tetragonal Al2Cu2Co in I4/mmm / AM05 / total magnetic moment per atom: 0.3 Bohr magnetons per atom
tetragonal NiFeCaSi2 in I-4m2 / SevenNet-0 (machine-learned potential) / V/N: 15 Å3/atom
rhombohedral GeSi7C2 in R3m, biaxially strained by -0.5% in the (11-20) plane / GFN1-xTB (tight binding) / density of electronic states g(E) within roughly 0.2 eV on either side of the Fermi level: 0.076 states/eV per atom
Al2B6N5P3 in P3m1 / LAK / average electron effective mass: 0.68 mₑ
cubic Cu5Lu, same cell size and shape as UCu5 / PET-MAD-S 1.6 (machine-learned potential) (remark: without LO-TO splitting) / highest-frequency Γ mode without LO–TO splitting: 300 cm⁻¹
Ba2MgUO6 in Fm-3m, +3% biaxial strain in the (111) plane / PET-OMat-S+D3(BJ) (machine-learned potential) / total energy per atom referenced to zero strain: 17.32 meV atom⁻¹ / average of the two in-plane principal stresses (tension taken as positive): 5.994 GPa
trigonal HgCd2Mg3Se6 in P3m1, under 4 GPa pressure / DFT (LDA) / hole effective mass (harmonic mean over directions): 0.306 mₑ
MoAu5 in P-62m / SevenNet-l3i5 (machine-learned potential) / lowest q = 0 optical phonon frequency ν_opt (minus sign if imaginary): 41.75 cm⁻¹
L12 Mn3Ge / DFT-PBEsol / formation energy: -0.1 eV/atom
tetragonal SnAuPd2 in P4/mmm / DFT (LDA) / density of electronic states g(E) within roughly 0.2 eV on either side of the Fermi level: 0.641 states/eV per atom / mean Fermi velocity ⟨v_F⟩: 4.351 10⁵ m/s
tetragonal BiHfSc in P4/nmm / revTPSS / theoretical electronic band gap: 0.0 eV
monoclinic GaCdSiN3 in Cc, same cell size and shape as ZnGaSiN3 / DFT-HSE06 / theoretical smallest direct gap: 4.200 eV / median ħω of optical transitions: 10.18 eV
trigonal CsAsO2 in P3_121 / DFT-r2SCAN / average electron effective mass: 0.86 mₑ
orthorhombic Ni5Zn in Cmmm, uniaxial [100] strain of -3% / PBEsol+DMFT / largest screened d-shell local moment in the paramagnetic phase: 0.252 Bohr magnetons / largest equal-time local magnetic moment of any d shell: 1.013 Bohr magnetons / quasiparticle mass renormalisation: 2.033
tetragonal RuSr2S4 in I4/mmm, under 2 GPa pressure / DFT-r2SCAN / lattice parameter along the a axis: 4.510 Å / unit cell dimension c: 15.29 Å / theoretical density: 4.320 g/cm³ / average nearest-neighbor distance ⟨d_NN⟩: 2.513 Å / shortest center-to-vertex distance in the Ru coordination polyhedron: 2.255 Å / distance from Ru to its farthest first-shell neighbor: 2.519 Å
trigonal Sn4Pt in P3_121 / r2SCAN+rVV10 / formation energy: -0.2 eV/atom